| compound | symmetry | system | functional | remark | result |
|---|---|---|---|---|---|
| Dy2O3 | Ia-3, cubic | B_O | DD-RSH-CAM | further charges may be stable; 4f levels left out | transition level above valence band (-1/-2) 6.33 eV; transition level below conduction band (-1/-2) 0.58 eV; transition level above valence band (-2/-3) 6.34 eV; transition level below conduction band (-2/-3) 0.57 eV |
| orthorhombic BeSiN2 | - | N_Si | HSE | - | transition level above valence band (-2/-3) 4.79 eV; transition level below conduction band (-2/-3) 1.71 eV |
| Ba2GeO4 | P2_1/c, monoclinic | V_Ge | HSE | - | transition level above valence band (+3/+2) 0.67 eV; transition level below conduction band (+3/+2) 5.15 eV; transition level above valence band (+2/+1) 1.53 eV; transition level below conduction band (+2/+1) 4.29 eV; transition level above valence band (+1/0) 2.22 eV; transition level below conduction band (+1/0) 3.60 eV |
| Mg5CdS6 | C2/m, monoclinic | V_Cd | r²SCAN with HSE06 band edges | further charges may be stable | transition level above valence band (+4/+2) 0.09 eV; transition level below conduction band (+4/+2) 2.98 eV; transition level above valence band (+2/-2) 0.58 eV; transition level below conduction band (+2/-2) 2.48 eV |
| LiH | Fm-3m, cubic | Cr_Li | r²SCAN with HSE06 band edges | - | transition level above valence band (+5/+4) 0.16 eV; transition level below conduction band (+5/+4) 3.81 eV; transition level above valence band (+4/+2) 0.34 eV; transition level below conduction band (+4/+2) 3.63 eV; transition level above valence band (+2/+1) 2.32 eV; transition level below conduction band (+2/+1) 1.65 eV |
| tetragonal ZrO2 | - | Cu_Zr | DD-RSH-CAM | further charges may be stable | transition level above valence band (+3/-2) 1.90 eV; transition level below conduction band (+3/-2) 4.76 eV; transition level above valence band (-2/-3) 5.15 eV; transition level below conduction band (-2/-3) 1.51 eV |
| YMgInS4 | Imma, orthorhombic | Li_Mg | HSE | - | transition level above valence band (+3/-1) 0.58 eV; transition level below conduction band (+3/-1) 1.14 eV |
| ordered W0.5Mo0.5S2 | Cmm2, orthorhombic | Mo_i | r²SCAN+rVV10 with HSE06 band edges | - | transition level above valence band (+2/+1) 0.22 eV; transition level below conduction band (+2/+1) 1.31 eV; transition level above valence band (+1/0) 0.86 eV; transition level below conduction band (+1/0) 0.67 eV; transition level above valence band (0/-1) 1.31 eV; transition level below conduction band (0/-1) 0.22 eV |
| BaP8 | P-1 | P vacancy, site 2i at 0.1 0.38 0.67 | r²SCAN with HSE06 band edges | further charges may be stable | transition level above valence band (+1/0) 0.45 eV; transition level below conduction band (+1/0) 0.99 eV; transition level above valence band (0/-1) 0.62 eV; transition level below conduction band (0/-1) 0.83 eV |
| gittinsite (CaZrSi2O7) | - | V_Si | HSE | further charges may be stable | transition level above valence band (-2/-4) 3.40 eV; transition level below conduction band (-2/-4) 3.19 eV |
| AlN | - | (Ca_Al–V_N) defect complex | HSE | - | transition level above valence band (+2/+1) 1.52 eV; transition level below conduction band (+2/+1) 4.08 eV; transition level above valence band (+1/0) 1.77 eV; transition level below conduction band (+1/0) 3.83 eV; transition level above valence band (0/-1) 4.61 eV; transition level below conduction band (0/-1) 0.98 eV |
| CaYCuTeSe2 | Cmcm | Cu vacancy | HSE | - | transition level above valence band (0/-1) 0.03 eV; transition level below conduction band (0/-1) 1.44 eV |
| ZnBe3Se4 | P-43m | Zn on Se's site | r²SCAN with HSE06 band edges | - | transition level above valence band (+2/+1) 1.36 eV; transition level below conduction band (+2/+1) 2.20 eV; transition level above valence band (+1/0) 2.08 eV; transition level below conduction band (+1/0) 1.48 eV; transition level above valence band (0/-1) 2.36 eV; transition level below conduction band (0/-1) 1.20 eV |
| Cs5BiMo4O16 | C2/c, monoclinic | Sn_Bi | HSE | - | transition level above valence band (+1/-1) 3.10 eV; transition level below conduction band (+1/-1) 1.77 eV |
| Cu2MgSiSe4 | Pmn2_1, orthorhombic | P_Si | HSE | - | transition level above valence band (+1/0) 1.16 eV; transition level below conduction band (+1/0) 1.02 eV; transition level above valence band (0/-1) 1.49 eV; transition level below conduction band (0/-1) 0.69 eV |
| CaGa2S4 | Fddd, orthorhombic | S_Ga, Wyckoff site 32h, x = 0.12, y = 0.26, z = 0.75 | r²SCAN with HSE06 band edges | - | transition level above valence band (+2/+1) 0.49 eV; transition level below conduction band (+2/+1) 3.46 eV; transition level above valence band (0/-1) 1.97 eV; transition level below conduction band (0/-1) 1.99 eV; transition level above valence band (-1/-2) 2.45 eV; transition level below conduction band (-1/-2) 1.50 eV |